Computed values

formula, space group, theory, volume [Å³/atom]
CoSrC₂O₆, #12, PBE+U, 12.0